According to r2SCAN, Cd4ZnS5 (I-4) has a bulk modulus of 64 GPa.